Calculated properties

| crystal | symmetry | system | theory | result |
|---|---|---|---|---|
| Fe3Co3Rh2 | Amm2 | transition: Curie | r2SCAN linear response | mean-field Curie temperature from linear-response theory 2332 K; linear-response Curie–Weiss temperature ΘCW 2193 K; magnon band width W_mag (linear-response method) 757 meV; spin-wave stiffness D from linear response 678 meV Å² |
| Co2Ni | P-3m1 | transition: Curie | r2SCAN linear response | mean-field Curie temperature from linear-response theory 2270 K; linear-response Curie–Weiss temperature ΘCW 2270 K; magnon band width W_mag (linear-response method) 917 meV; spin-wave stiffness D from linear response 820 meV Å² |
| W2Fe6C | Pmmm | transition: Curie | r2SCAN linear response | mean-field Curie temperature from linear-response theory 1895 K; linear-response Curie–Weiss temperature ΘCW 1866 K; magnon band width W_mag (linear-response method) 701 meV; spin-wave stiffness D from linear response 518 meV Å² |
| cubic AlOsTiV | F-43m, cubic | transition: Curie | r2SCAN linear response | mean-field Curie temperature from linear-response theory 632 K; linear-response Curie–Weiss temperature ΘCW 632 K; magnon band width W_mag (linear-response method) 172 meV |
| L12 MnNi3 | Pm-3m, cubic | transition: Curie | r2SCAN linear response | mean-field Curie temperature from linear-response theory 1801 K; linear-response Curie–Weiss temperature ΘCW 1801 K; magnon band width W_mag (linear-response method) 242 meV |